{"formula": "gaseous Zr(OMe)", "case": "name: methoxozirconium", "xc": "B2GP-PLYP-D3(BJ)//ωB97X-D3(BJ)", "remark": "not checked against measurements; spin-contaminated", "vertical ionization energy [eV]": 5.94, "IE_ad [eV]": 5.90, "vertical EA [eV]": 0.11, "adiabatic electron affinity [eV]": 0.22, "anion vertical detachment energy [eV]": 0.36}
{"formula": "AlRu", "sg": "Pm-3m", "case": "unsupported (111) film with a thickness of 1.12 nm, made, thickness 13 atomic layers, two Al-terminated surfaces, plus an ordered top-side Cl adlayer, areal density 6.5 at./nm², T = 300 K, I ∥ [10-1], resolved by atomic-sphere weights", "xc": "r2SCAN", "ballistic conductance fraction on the Cl adatoms [%]": 1.2, "fraction of the ballistic conductance carried by layer 1 from the top (Al) [%]": 1.2, "fraction of the ballistic conductance carried by layer 2 from the top (Ru) [%]": 18.1, "fraction of the ballistic conductance carried by layer 3 from the top (Al) [%]": 0.8, "fraction of the ballistic conductance carried by layer 4 from the top (Ru) [%]": 14.2, "fraction of the ballistic conductance carried by layer 5 from the top (Al) [%]": 0.3}
{"formula": "α-cristobalite SiO2(101) with 4.9 single silanols per nm²", "case": "band of the rock of CH3 bonded to O (2 modes per cell) at the reacting site after the step O-H* + Hf(MeCp)2Me(OMe) → O-Hf(MeCp)2(OMe)* + CH4, 1.6 nm² cell", "xc": "r²SCAN+rVV10", "remark": "such values missed their lab check in r2SCAN+rVV10; the product may have lower forms", "lowest harmonic normal-mode frequency within the band [1/cm]": 1170, "ω_harm (highest mode of the band) [1/cm]": 1190}
{"formula": "cubic rocksalt (B1) AlN with magnesium and vanadium substituting 4.17% and 2.08% of the cations, respectively", "case": "0 GPa, Al45Mg2VN48 quasirandom supercell, single configuration", "xc": "LDA", "remark": "the same calculation in HSE06 missed its lab check", "calculated E_gap (counting any defect levels) [eV]": 0.58}
{"formula": "indium gallium oxide (amorphous, 1 In per 1 Ga)", "case": "Ga atom (bonded to 4 O; 2.65 Å from the defect) at an O vacancy (charge 0; the missing O was bonded to 1 In and 3 Ga; nearest metals In at 1.5 Å, Ga at 1.6 Å, Ga at 2.7 Å, Ga at 2.7 Å and Ga at 3.1 Å)", "xc": "r2SCAN", "remark": "not checked against measurements; a learned potential made the glass; includes a lasting rearrangement of the glass; with the core hole its sign may differ", "initial-state ΔBE(Ga 1s) vs. the Ga mean in the defect-free film [eV]": 0.45, "Ga 1s BE shift (initial state only, same atom, defective minus pristine) [eV]": 0.34}
{"formula": "P–P pair (neutral atoms, isolated)", "case": "for the lowest-energy unrestricted determinant found", "xc": "scalar-relativistic r²SCAN", "S² expectation value at an internuclear distance of 0.125 Å": 0.00, "S² expectation value at an internuclear distance of 0.15 Å": 0.00, "S² expectation value at an internuclear distance of 0.2 Å": 0.00, "S² expectation value at an internuclear distance of 0.25 Å": 0.00, "S² expectation value at an internuclear distance of 0.3 Å": 2.01, "S² expectation value at an internuclear distance of 0.35 Å": 2.01}
{"formula": "benzene adsorbed on Mo(110), with half a layer of O in threefold hollows (2×1)", "case": "molecular adsorption, coverage 0.89 nm⁻²", "xc": "r²SCAN+rVV10", "remark": "not checked against measurements", "E_slab+ads − E_slab − E_ads,free [eV]": -0.75}
{"formula": "BaPtSi", "sg": "P213", "case": "r2SCAN structure", "xc": "LAK + Boltzmann transport with a constant mean free path", "remark": "the same calculation in r2SCAN missed its lab check", "nH(295 K) from the magnitude of the mean Hall coefficient [×10²² cm⁻³]": 0.462, "Hall mobility μH at 295 K per nanometer of mean free path [cm² V⁻¹ s⁻¹]": 3.15}
{"formula": "ZnGaInO4", "sg": "P2/m", "case": "N at an interstitial site (N_i), Ga and Zn ordered in rows, charge 0, C1 but nearly Cs symmetry, local vibrational mode: the 2nd highest of 2, an asymmetric Ga-N-In stretch", "xc": "r2SCAN", "remark": "its lab check passed, but had no case like this", "change in harmonic vibrational frequency on ¹⁵N labelling of the ¹⁴N atom of the defect [1/cm]": -21.1}
{"formula": "electron-attachment-induced cleavage of vapor-phase NOI into neutral NI and the atomic oxygen anion", "xc": "ωB97M-V//ωB97X-D3(BJ)", "remark": "not checked against measurements", "thermochemical threshold at 0 K [eV]": 3.96}
{"formula": "reaction TaBr* + H* → Ta* + HBr* on N-terminated ε-TaN(10-11)", "xc": "harmonic transition-state theory on r²SCAN+rVV10//rev-vdW-DF2", "remark": "the same calculation in rev-vdW-DF2 missed its lab check on barriers; a much lower path may exist; no saddle, and the path may rise further", "log10 of the forward rate constant in s⁻¹ at 200 °C, per site at unit coverages": -33.0, "log10 of the forward rate constant in s⁻¹ at 300 °C, per site at unit coverages": -24.7, "log10 of the forward rate constant in s⁻¹ at 400 °C, per site at unit coverages": -18.8, "log10 of the site-normalized backward rate constant in s⁻¹ at unit coverages, 300 °C": 4.3}
{"formula": "Σ13 (320)[001] symmetric tilt grain boundary in diamond-cubic C", "xc": "PBEsol", "remark": "not checked against measurements", "σGB (grain boundary energy) [J m-2]": 3.684}
{"formula": "added Li atom in a-Ta3N5", "case": "charge state +1, EF at midgap, averaged over the lowest-energy site of each cell", "xc": "r2SCAN", "remark": "not checked against measurements; a learned potential made the glass", "incorporation energy with respect to bulk Li [eV]": -2.80, "solution energy referenced to the isolated Li atom [eV]": -4.37}
{"formula": "an isolated pair of neutral Ni and Mo atoms", "case": "lowest electronic state found, positive if the Mo end is positive", "xc": "scalar-relativistic r²SCAN", "electric dipole moment at an internuclear distance of 0.6 Å [D]": 3.20, "electric dipole moment at an internuclear distance of 0.7 Å [D]": 3.22, "electric dipole moment at an internuclear distance of 0.8 Å [D]": 3.52, "electric dipole moment at an internuclear distance of 0.9 Å [D]": 3.53, "electric dipole moment at an internuclear distance of 1 Å [D]": 3.24, "electric dipole moment at an internuclear distance of 1.1 Å [D]": 2.91}
{"formula": "gas-phase reaction TaF4(OEt) → TaF4 + OEt", "xc": "a collision-limit estimate on CCSD(T)//PBE0-D3(BJ)", "remark": "not checked against measurements", "log10(k∞,max/s⁻¹) at 200 °C": -31.3, "log10(k∞,max/s⁻¹) at 300 °C": -22.4, "log10(k∞,max/s⁻¹) at 400 °C": -16.1}
{"formula": "Si dangling bond bonded to two O atoms and one Si atom near the interface between SiO2 and Si(001) in model 2", "case": "0.9 Å into the amorphous SiO2 from interface 1, total charge 0, reaction: Si• + HF → Si-F + H", "xc": "LC-ωPBE", "remark": "one path at one site in one model; a route with other bond changes is lower; the released atom ends up bonded, not free; an end point may not be fully relaxed; more than one step, with one saddle converged; not checked against measurements", "apparent reaction barrier measured from the isolated neutral dangling bond and gaseous HF [eV]": 0.87}
{"formula": "F on O's site in a stack of monoclinic HfO2(010) between TiN(001) electrodes with 7.5 more O per nm²", "case": "7.4 Å from the electrode's outer plane at interface 1, in the monoclinic HfO2, at a site bonded to 3 Hf, 9.4×10¹³ per cm²", "xc": "r2SCAN", "remark": "one site in one model; not checked against measurements", "E_f at the electrode's EF (F2 and O2 molecule references) [eV]": -0.35}
{"formula": "SiF2I2/TiSi2(021) adsorption system (C49 phase, Si outermost layer, axes ordered a < c < b)", "xc": "rev-vdW-DF2", "remark": "this method missed its lab check", "chemisorption or physisorption energy (negative if bound) [eV]": -0.44, "formation energy relative to HF(g), SiH4(g), HI(g) and H2(g) [eV]": -4.20}
{"formula": "gaseous Co(hmds)(tmeda)(C4H14NSi2) (C4H14NSi2 has SMILES C[SiH](C)[N-][SiH](C)C)", "case": "from the crystal with space group P21, 2 formula units per primitive cell", "xc": "rev-vdW-DF2", "permanent dipole moment [D]": 6.74, "average length of the Co–N bonds [angstrom]": 2.080}
{"formula": "Hf-site Mo in free-standing 1T-HfS2 single layer", "xc": "r²SCAN+rVV10 with spin–orbit coupling", "remark": "such values missed their lab check", "transition level ε(0/-) measured from the VBM [eV]": 0.66, "transition level ε(0/-) measured down from the CBM [eV]": 0.90, "vacuum-aligned ε(0/-1) [eV]": -5.98}
{"formula": "Si0.75Ge0.25(110)/SiO2 heterostructure with the Si0.75Ge0.25 epitaxially strained to Si", "case": "Si atom (bonded to 4 Si at 2.33 to 2.35 Å; 2.9 Å into the Si0.75Ge0.25 from the interface) in a stack", "xc": "PBEsol ΔSCF on HSE06 geometries", "remark": "atoms' shifts narrowly missed their lab check; one small model of the interface; the frozen core made Si's shifts 12% too large in test molecules", "Si 2p binding energy shift relative to the average inside the Si0.75Ge0.25 layer [eV]": -0.14, "initial-state (IS) term of the Si 2p core-level shift (CLS) with the mean line inside the Si0.75Ge0.25 set to zero [eV]": -0.24, "Si 2p binding-energy shift due to final-state effects (reference: average line inside the Si0.75Ge0.25) [eV]": 0.10}
{"formula": "Ca/Hf co-doped zinc-blende Al0.67Sc0.33N (2.08% Ca and 2.08% Hf, as fractions of cation sites)", "case": "0 GPa, Al30Sc16HfCaN48 quasirandom supercell, single configuration", "xc": "r²SCAN+rVV10", "effective coordination number around Al": 4.0, "average length of bonds to Al [angstrom]": 1.914, "effective coordination number around Sc": 4.0, "average length of bonds to Sc [angstrom]": 2.075, "effective coordination number around Ca": 4.0, "average length of bonds to Ca [angstrom]": 2.245}
{"formula": "amorphous In-Ga-Zn oxide (In:Ga:Zn = 4:1:1)", "case": "In atom (bonded to 5 O; to 4 O without the defect; 3.71 Å from the defect) at an O vacancy holding two H (charge 0; as two H on metals; the missing O was bonded to 4 In; nearest metals In at 2.2 Å, In at 2.2 Å, In at 2.2 Å, In at 2.3 Å and In at 3.7 Å)", "xc": "r2SCAN", "remark": "not checked against measurements; a learned potential made the glass; includes a lasting rearrangement of the glass; with the core hole its sign may differ", "initial-state ΔBE(In 1s) vs. the In mean in the defect-free film [eV]": -0.10, "In 1s BE shift (initial state only, same atom, defective minus pristine) [eV]": -0.05}
{"formula": "amorphous In-Zn oxide (In:Zn = 1:3)", "case": "O atom (neighbours Zn at 1.94 Å (which has 4 O), Zn at 1.99 Å (4 O), Zn at 2.00 Å (4 O), Zn at 2.22 Å (5 O)), defect-free, quenched sample 2, 1 eV broadening, energy scale calibrated to ZnO's measured peak", "xc": "LAK with a full core hole on r²SCAN geometries", "remark": "not checked against measurements; a learned potential made the glass", "O K-edge absorption intensity at the top of peak 1 of 3 (as a cross section) [Mb]": 1.06, "O K-edge absorption cross section at the 2nd of 3 peaks [Mb]": 0.40, "O K-edge XANES peak cross-section (peak 3 of 3) [Mb]": 0.44}